Simulation summary

Ga₄NP₂As (Amm2, #38), at 8 gigapascals by PBEsol => density of states within about 0.2 eV of the Fermi level 0.088 states/eV per atom
barium titanium rhenium oxide (Ba₂TiReO₆) (Fm-3m, #225), keeping the Sr₂TiReO₆ lattice by PBE => density of states within about 0.2 eV of the Fermi level 0.405 states/eV per atom
molybdenum titanium niobium nitride (Mo₂TiNbN₄) (Pmmm, #47), keeping the Hf₂TiNbN₄ lattice by PBEsol => density of states within about 0.2 eV of the Fermi level 0.666 states/eV per atom
Ni-Cu-Al compound NiCu₂Al₃ (Fmm2, #42) by LAK => density of states within about 0.2 eV of the Fermi level 0.410 states/eV per atom